{"formula": "TiWN", "sg": "P31m", "xc": "PBEsol", "remark": "without LO-TO splitting", "top zone-centre optical mode [cm-1]": 656}
{"formula": "Mg2Pt3Ta", "sg": "P4/mmm, no. 123", "xc": "optB86b-vdW", "remark": "doubtful: it includes the strain energy of another functional's geometry", "heat of formation [eV atom⁻¹]": -0.8}
{"formula": "BaSrZnGe", "sg": "Amm2", "xc": "HSE12s", "remark": "without LO-TO splitting", "top zone-centre optical mode [cm-1]": 166}
{"formula": "Ti2CGe MAX phase", "sg": "P63/mmc", "case": "+1.5% biaxial strain in the (10-10) plane, other dimensions held", "xc": "PBEsol", "density of states within about 0.2 eV of the Fermi energy [states/eV per atom]": 0.413, "strain-induced change in total energy [meV atom⁻¹]": 7.310, "average in-plane normal stress (+ tensile, − compressive) [GPa]": 5.727}
{"formula": "Al3As6Ga2Sb", "sg": "P3m1, no. 156", "xc": "HSE06", "remark": "doubtful: the gap is so narrow that the bands may be inverted", "reciprocal of the direction-averaged inverse hole effective mass [mₑ]": 0.573}
{"formula": "NiRhTa", "sg": "P6_3/mmc, no. 194", "xc": "r2SCAN", "mass density [g/cc]": 13.73, "mean NN distance [angstrom]": 2.519, "unit-cell parameter a [angstrom]": 4.247, "c-axis length [angstrom]": 5.304, "mean Rh-site bond distance (CN = 14) [angstrom]": 2.768}
{"formula": "AlGaIn2P3Sb", "sg": "Cm, no. 8", "case": "+2% equibiaxial strain in (001)", "xc": "r2SCAN", "atomic volume [Å³/atom]": 26}
{"formula": "C5Si3Ta2", "sg": "P3m1, no. 156", "case": "uniaxial strain ε = -1.5% along [0001]", "xc": "LDA", "density of states within about 0.2 eV of the Fermi energy [states/eV per atom]": 0.292}
{"formula": "Ba4O3Te", "sg": "Pm-3m, no. 221", "xc": "LDA", "reciprocal of the direction-averaged inverse hole effective mass [mₑ]": 0.599}
{"formula": "Ti6IrSb", "sg": "Pm-3", "xc": "PET-OMat-S (machine-learned potential)", "polycrystalline transverse sound velocity [km/s]": 2.548, "θD from the mean sound velocity [K]": 333.3}
{"formula": "AuInS2", "sg": "P-4m2, no. 115", "xc": "r2SCAN", "lowest optical-branch frequency at the BZ center (negative for an imaginary mode) [cm-1]": -42.56}
{"formula": "GaAsSe3Te", "sg": "P1", "xc": "r2SCAN", "Γ-point frequency of the computational cell's topmost phonon branch [cm-1]": 273.8}
{"formula": "AlCuIrNb", "sg": "F-43m, no. 216", "xc": "PBEsol", "Hill-averaged shear modulus GH [GPa]": 33.11, "Young's modulus (Voigt–Reuss–Hill average) [GPa]": 94.47, "single-crystal elastic constant C11 [GPa]": 222.5, "single-crystal elastic constant C12 [GPa]": 210.9, "single-crystal elastic constant C44 [GPa]": 84.65, "isotropic Poisson ratio (VRH)": 0.427}
{"formula": "CHf2S", "sg": "R-3m, no. 166", "xc": "r2SCAN", "remark": "doubtful", "c-axis unscreened plasma energy [eV]": 1.602, "ρ × λ parallel to the c axis [10⁻¹⁶ Ω m²]": 78.65}
{"formula": "FeZn", "sg": "Pm-3m, no. 221", "xc": "PBEsol+SOC", "density of states within about 0.2 eV of the Fermi energy [states/eV per atom]": 1.003, "largest atomic spin magnetic moment [Bohr magnetons]": 2.315, "magnitude of the largest atomic orbital magnetic moment [Bohr magnetons]": 0.103}
{"formula": "NbTa3W2", "sg": "P4/mmm, no. 123", "xc": "r2SCAN", "lowest optical-branch frequency at the BZ center (negative for an imaginary mode) [cm-1]": 62.02}
{"formula": "CuRu7", "sg": "Fm-3m, no. 225", "xc": "PET-OMat-S (machine-learned potential)", "Hill-averaged shear modulus GH [GPa]": 141.2, "Young's modulus (Voigt–Reuss–Hill average) [GPa]": 360.6, "single-crystal elastic constant C11 [GPa]": 407.3, "single-crystal elastic constant C12 [GPa]": 201.1, "single-crystal elastic constant C44 [GPa]": 174.2, "isotropic Poisson ratio (VRH)": 0.277}
{"formula": "In3Sc2Te6Y", "sg": "C2/m, no. 12", "xc": "r2SCAN", "heat of formation [eV atom⁻¹]": -1.1}
{"formula": "Ge2O", "sg": "P-3m1, no. 164", "xc": "HISS", "remark": "without LO-TO splitting", "top zone-centre optical mode [cm-1]": 245}
{"formula": "Al2B4N3P3", "sg": "C222, no. 21", "case": "[100] axis strained by +3%, remaining dimensions unchanged", "xc": "TASK", "calculated Eg (direct) [eV]": 1.134}
{"formula": "AsIn4Sb3", "sg": "R3m, no. 160", "case": "in the unit cell of In4PSb3", "xc": "PBEsol", "remark": "without LO-TO splitting", "top zone-centre optical mode [cm-1]": 209}
{"formula": "F5N2Sb", "sg": "Immm, no. 71", "xc": "rVV10", "atomic volume [Å³/atom]": 17}
{"formula": "C2HfV2", "sg": "R-3m, no. 166", "xc": "r2SCAN+SOC", "heat of formation [eV atom⁻¹]": -0.7}
{"formula": "half-Heusler BiCoHf", "xc": "r2SCAN+rVV10", "calculated Eg (direct) [eV]": 1.731}
{"formula": "In2Al2AsSb3", "sg": "P-4m2", "xc": "HSE06", "remark": "without LO-TO splitting", "top zone-centre optical mode [cm-1]": 336}
{"formula": "CdMgSTe3Zn2", "sg": "Cm, no. 8", "xc": "SevenNet-0+D3(BJ) (machine-learned potential)", "polycrystalline transverse sound velocity [km/s]": 1.562, "θD from the mean sound velocity [K]": 172.4}
{"formula": "C2Mo2SiTi", "sg": "P6_3/mmc, no. 194", "xc": "HSE06", "density of states within about 0.4 eV of the Fermi energy [states/eV per atom]": 0.414}
{"formula": "cubic diamond (carbon)", "case": "+2.25% [001]/[110] shear strain", "lab value": "unstrained C (diamond, Fd-3m): highest zone-centre phonon = 1332 cm⁻¹ (single crystal, T2g, Raman)", "xc": "r2SCAN+D3(BJ)-ATM", "remark": "without LO-TO splitting", "top zone-centre optical mode [cm-1]": 1359}
{"formula": "AlGaNP", "sg": "P3m1, no. 156", "case": "[11-20] axis strained by -2.25%, remaining dimensions unchanged", "xc": "SevenNet-l3i5 (machine-learned potential)", "remark": "without LO-TO splitting", "top zone-centre optical mode [cm-1]": 659}
{"formula": "CaCu2Sn", "sg": "R-3m, no. 166", "xc": "PET-MAD-S 1.6 (machine-learned potential)", "Hill-averaged shear modulus GH [GPa]": 28.81, "Young's modulus (Voigt–Reuss–Hill average) [GPa]": 73.50, "single-crystal elastic constant C11 [GPa]": 144.9, "single-crystal elastic constant C12 [GPa]": 60.51, "single-crystal elastic constant C13 [GPa]": 18.67, "single-crystal elastic constant C33 [GPa]": 63.89}
{"formula": "CdGaPt2", "sg": "P4/mmm, no. 123", "xc": "PET-OMAD-S (machine-learned potential)", "remark": "without LO-TO splitting", "top zone-centre optical mode [cm-1]": 213}
{"formula": "CuP2Y", "sg": "I-4m2, no. 119", "xc": "PBEsol", "electrical resistivity at 300 K [uOhm cm]": 67}